| Crystal | Space group | Method | Density of electronic states g(E) within roughly 0.4 eV on either side of the Fermi level [states/eV per atom] |
|---|---|---|---|
| hexagonal C2 Cr1 Mo1 | P6_3/mmc | LDA | 0.377 |